Calculated properties

Q: What does HISS give for hydrogen interstitial (H_i) in amorphous In-Mg oxide with In:Mg = 5:1 (E$_F$ = E$_{CBM}$, μ = ½E(H$_2$)) (remark: a learned potential made the glass; not checked against measurements)?
A: The σ(E$_f$) at the most stable site across samples, q = +1 is 0.13 eV and the standard deviation across samples of the formation energy at the most stable site in charge state -1 (hydride only for charge -1) is 0.13 eV.

Q: What does r2SCAN ΔSCF on r2SCAN+rVV10 geometries give for an N atom (in C2H6N; bonded to 2 C, and to Ga of the surface) of reacted SiH(NMe2)3 (split into C4H13N2Si (on Ga and N) and C2H6N (on Ga)) on pristine GaN (10$\bar{1}$0) facet (adsorbate coverage of 1.01 per nm²) (remark: not checked against measurements; other products may be lower)?
A: The N 1s XPS chemical shift vs. gas-phase SiH[N(CH3)2]3 (N bonded to 2 C and Si) is -1.15 eV, the initial-state contribution to the N 1s core-level shift relative to N bonded to 2 C and Si in gas-phase SiH(NMe2)3 is 0.49 eV and the final-state effect in the N 1s core-level binding energy shift with respect to N coordinated to 2 C and Si in gas-phase 3DMAS is -1.64 eV.

Task: estimate the r2SCAN meta-GGA result for a Zn atom (bonded to 5 O; 3.46 Å from the defect) at interstitial H (charge -1; as a hydroxyl; nearest metals Ga at 2.4 Å, In at 2.5 Å, Ga at 2.5 Å, Zn at 2.6 Å and Zn at 2.6 Å) in amorphous InGaZnO_x (In/Ga/Zn molar ratio 5/1/6) (remark: such values missed their lab check; a learned potential made the glass; it may ionize in a larger cell; metals trap two of the electrons, and in HSE06 such forms are almost never as stable as charge +1; includes a lasting rearrangement of the glass).
Answer: ⁶⁷Zn quadrupolar coupling constant C_Q -26.0 MHz and electric field gradient asymmetry parameter 0.37

Task: estimate the B3LYP-D4/C-PCM result for the intermediate in the aqueous cleavage of the Ge-Ge bond of GeH-Ge at a corner of a ten-atom cage cut from germanium and capped with H, as on a (111) face (a cluster model of germanium) by OH⁻ (3 further explicit waters, etchant at 1 mol/L, direct path with no adduct; at this point: with the bond broken and a new group on the center).
Answer: Ge–Ge distance to the leaving group 4.786 Å, internuclear separation R(Ge–O) of the new bond 1.850 Å and angle of the new bond relative to the bond to the leaving group 90 deg

Task: estimate the r2SCAN meta-GGA result for Al at the coincidence boundary between Mo (110) and Ti (0001) (one solute per 1.05 nm² of interface, lattice-matched at 15:14 surface cells with a 0.4° twist, mismatch strain of 1.4% and -0.6% taken up by Ti) (remark: this method missed its lab check; an idealized interface, with no sites tried inside the Ti; the partner has distorted; a lower, rearranged form isn't counted; may depend strongly on the coverage; the host has moments that may be an artifact).
Answer: change in ideal work of separation per segregant atom, Rice-Wang thermodynamic model, segregant on the Ti fracture surface (negative if embrittling) 1.14 eV and ΔW$_{sep}$ (solute on the Ti fracture surface) 0.17 J/m2

Q: What does transition-state theory on RPBE with r2SCAN+rVV10's prefactor give for a single Ti adatom at a close-packed step of Ag(100) (remark: the same calculation in r2SCAN+rVV10 missed its lab check on barriers; the adatom is metastable, as it's lower once it enters or rearranges the surface)?
A: The rate constant k(25 °C) per path for terrace hops is 3000 s⁻¹, the rate constant k(100 °C) per path for terrace hops is 210000 s⁻¹, the rate constant k(250 °C) per path for terrace hops is 2.6e+07 s⁻¹ and the rate constant k(400 °C) per path for terrace hops is 3.8e+08 s⁻¹.

Q: What does r2SCAN+rVV10 give for a free-standing (001) film of 6 cation layers cut from tetragonal (P42/nmc) HfO2 (indexed on a 3.6 × 3.6 × 5.2 Å cell, with 1 HCl taken up on each face per 25 Å² cell) (remark: not checked against measurements; the film left that phase as it relaxed, and what it became depends on the search)?
A: The mean nearest-neighbor cation–anion distance in cation layer 1 from the surface (two-face average) is 2.091 Å, the mean nearest-neighbor cation–anion distance in cation layer 2 from the surface (two-face average) is 2.106 Å and the mean nearest-neighbor cation–anion distance in cation layer 3 from the surface (two-face average) is 2.107 Å.

Q: What does r2SCAN meta-GGA give for O interstitial defect in amorphous InGaZnO$_4$, cooling rate = 270 K/ps (at a site where it rests at charge 0 as a peroxide ion, with O bonded to Zn at 2.00 Å, In at 2.09 Å, and O bonded to In at 2.12 Å, Zn at 2.27 Å, Zn at 2.32 Å) (remark: a learned potential made the glass; not checked against measurements, and a related check on crystals missed; a single hole may be bound too weakly; one site in one model; includes a lasting rearrangement of the glass; the holes would rather be in the valence band)?
A: The defect correlation energy U_eff is 0.90 eV.

Task: estimate the harmonic transition-state theory on optB88-vdW//rev-vdW-DF2 result for HCHO* → HCO* + H* on Mo(110) already carrying 6.2 × 10¹⁴ Br adatoms/cm² (A = 1.12 nm²) (remark: the same calculation in rev-vdW-DF2 missed its lab check on clean surfaces' barriers).
Answer: log10 of the forward rate constant in s⁻¹ at 200 °C 10.3, log10 of the forward rate constant in s⁻¹ at 300 °C 10.8, log10 of the forward rate constant in s⁻¹ at 400 °C 11.1 and lg(k$_{rev}$/s⁻¹) at 300 °C, site-normalised, unit coverages 4.4

Task: estimate the DFT-LDA result for a bilayer of HfSSe (Se-Hf-S from the bottom) on HfSSe (S-Hf-Se from the bottom) sliding from AbC AbC to AbC BcA stacking (registry given bottom first, anions in caps) (remark: not checked against measurements).
Answer: unit-cell parameter frozen at the single-layer value 3.618 Å, barrier to interlayer sliding from the AbC AbC stacking order 44.29 meV per unit cell, areal sliding energy barrier out of AbC AbC stacking 3.906 meV/Å², sliding activation energy out of AbC BcA stacking 1.73 meV per unit cell and maximum interlayer shear stress for sliding out of AbC AbC stacking 711 MPa

Q: What does harmonic transition-state theory on r2SCAN+rVV10//rev-vdW-DF2 give for the reaction MoO2Br2* → MoO2Br* + Br* on Si-terminated Mo3Si(110) precovered with 14.8 H per nm² (1.35 nm² cell) (remark: the same calculation in rev-vdW-DF2 missed its lab check on clean surfaces' barriers; the barrier may be too high, as the path starts above the reactants' lowest state; the layer rearranges into a higher form than its reference, and a lower one may exist; may be too fast, as any rise to the separated fragments isn't counted)?
A: The base-10 logarithm of the reaction probability per incident gas molecule at 300 °C, if not blocked by the layer is 0.0.

Q: What does r2SCAN+rVV10 give for single-layer α-In$_2$Se$_3$-structured AlGaSe$_3$ with atomic planes Se/Al/Se/Ga/Se from the bottom up (also polar but AbBaC-stacked, fixed at the polar form's lattice parameter, the polar form having its fourfold metal underneath) (remark: not checked against measurements)?
A: The ΔE$_{tot}$ w.r.t. the polar polymorph is -5.11 meV per 5-atom cell.

Task: estimate the r2SCAN ΔSCF on r2SCAN+rVV10 geometries result for a C atom (bonded to H and 2 C) of intact adsorbed Pt(MeCp)Me3 on clean Si(100)-p(2×2) surface with asymmetric dimers (adsorbate coverage of 0.85 per nm²) (remark: not checked against measurements; partly dissociated, with a bond stretched by over 18%; at best metastable, as a reacted form is lower).
Answer: core-level C 1s binding-energy shift (relative to C bonded to H, 2 C and Pt in gaseous Pt(MeCp)Me3, 1.43, 1.43 and 2.33 Å from its heavy neighbours) -0.99 eV, initial-state part of the C 1s shift (relative to C bonded to H, 2 C and Pt in gaseous Pt(MeCp)Me3, 1.43, 1.43 and 2.33 Å from its heavy neighbours) 0.48 eV and final-state (screening) part of the C 1s shift (relative to C bonded to H, 2 C and Pt in gaseous Pt(MeCp)Me3, 1.43, 1.43 and 2.33 Å from its heavy neighbours) -1.47 eV

Task: estimate the r2SCAN molecular dynamics result for the recoil ejection of GeCl from the surface of Si$_{0.5}$Ge$_{0.5}$(100)-(2×1) with one H on each dimer atom, then H replaced by Cl at 6.5 per nm² (1.22 nm² cell, 0 K, one simulation of a 7.902 eV kick along the outward normal to the whole GeCl unit, which is anchored by 3 Ge-Si bonds and whose Ge sits 2.09 Å below the top atom).
Answer: maximum atomic displacement in the slab as the GeCl clears the surface 1.38 Å

Task: estimate the RPBE on r2SCAN+rVV10 geometries result for a shorted capacitor of polar (Pca21) Hf0.5Zr0.5O2 (001) between Mo(110) electrodes (8 cation planes thick, ordered alloy, bcc Mo strained to fit the film, abrupt single-domain model, polarization counted from cubic fluorite, with Ru in place of the metal of the electrode's first plane at its top interface, polarized toward the top interface) (remark: not checked against measurements; an electrode reconstructed).
Answer: shift in the top-interface electron SBH from the unmodified interface's 1.03 eV

Task: estimate the rev-vdW-DF2 result for the band of the bend of OH bonded to two Ir (2 modes per cell) at the reacting site after the step H2O → OH* + H* (H2O dissociates at a bond to H) on Ir(111) (clean) (simulation cell of 1.0 nm²) (remark: not checked against measurements; the product may have lower forms).
Answer: out-of-plane IR intensity per cell 52 km/mol